DFT results

| formula | symmetry | system | theory | remark | surface energy γ [J/m^2] | lab value |
|---|---|---|---|---|---|---|
| α-cristobalite SiO2 (101) | - | 4.1 Å film | DFT-r2SCAN | - | 0.61 | SiO2 (phase not stated): mean surface energy = 0.307 J/m² (silica) |
| Nb5Pd4Au | P4/mmm | (110) surface, 5.9 Å film | PET-MAD-S 1.6 (machine-learned potential) | - | 2.45 | - |
| trigonal Ba1 O8 Ti1 V2 (10-10) | P-3m1 | 4.8 Å film | LDA+U | doubtful: it includes the strain energy of another functional's geometry | 1.89 | - |
| rhombohedral Cu2 Ni1 Ru1 (11-20) | R3m | 6.4 Å film | DFT-r2SCAN | doubtful: the cells may be in different spin or electronic states, so their differences needn't come from the stated change | 2.18 | - |
| rhombohedral Al3 Cu3 Ni1 (11-20) | R3m | 4.0 Å film | DFT (LDA) | doubtful: it includes the strain energy of another functional's geometry | 1.78 | - |
| hexagonal Al2 B6 Mg1 (10-10) | P6/mmm | 9.1 Å film | DFT-PBEsol | - | 2.94 | - |
| tetragonal Fe1 Pd1 Si2 Y1 (100) | I-4m2 | 7.9 Å film | DFT-HSE06 | doubtful: it includes the strain energy of another functional's geometry | 1.31 | - |
| trigonal Mo4 Nb2 W3 (0001) | P-3m1 | 16.6 Å film | DFT-r2SCAN | - | 3.52 | - |
| monoclinic In1 Pd4 Pt2 (100) | C2/m | 8.6 Å film | DFT-HSE06 | doubtful: it includes the strain energy of another functional's geometry | 1.79 | - |
| monoclinic C6 Nb1 Zr5 (010) | C2/m | 14.7 Å film | DFT-PBEsol | - | 3.43 | - |
| LaZnSi | I-4m2 | (100) surface, 8.5 Å film | MACE-MPA-0 (machine-learned potential) | - | 1.07 | - |
| CrCo4 | I4/m | (001) surface, 6.9 Å film | MEAM (force field) | - | 1.98 | - |
| orthorhombic ordered Hf0.5Zr0.5Ge (010) | Pmc21 | 5.3 Å film | PET-OMat-S (machine-learned potential) | - | 1.85 | - |
| monoclinic Sb6 Y5 Zr1 (010) | C2/m | 12.8 Å film | PET-MAD-S 1.6 (machine-learned potential) | - | 1.06 | - |
| tetragonal ordered CdS0.8Se0.2 (100) | I-4 | 18.6 Å film | SOGGA | doubtful: it includes the strain energy of another functional's geometry | 0.74 | - |
| Ni3AgSn2Bi | Cm | (010) surface, 6.3 Å film | r2SCAN+rVV10 | doubtful: it includes the strain energy of another functional's geometry | 1.16 | - |
| orthorhombic Al1 Ga3 N6 Sc2 (010) | Cmmm | 6.4 Å film | DFT-PBEsol | - | 0.93 | - |
| monoclinic Ga1 O4 Ta1 (110) | C2/m | 7.2 Å film | DFT-r2SCAN | - | 0.86 | - |
| tetragonal Al1 Au1 Ti1 (110) | I4mm | 10.4 Å film | r2SCAN+rVV10 | doubtful: it includes the strain energy of another functional's geometry | 1.76 | - |
| tetragonal Co1 Ge3 Ti4 (101) | I4/mcm | 8.8 Å film | r2SCAN+rVV10 | doubtful: it includes the strain energy of another functional's geometry | 2.09 | - |
| body-centered cubic Au (311) | - | 3.4 Å film | DFT-r2SCAN | - | 1.10 | Au (fcc, Fm-3m): mean surface energy = 1.4 J/m² (solid surface tension) |
| tetragonal Mo1 V8 (100) | I4/mmm | 4.5 Å film | DFT-HSE06 | doubtful: it includes the strain energy of another functional's geometry | 2.75 | - |
| Ba2PtCu | R3m | (11-20) surface, 4.4 Å film | DFT-PBEsol | - | 0.59 | - |
| SrNi4P2 | Cmmm | (100) surface, 9.7 Å film | DFT-r2SCAN | - | 1.45 | - |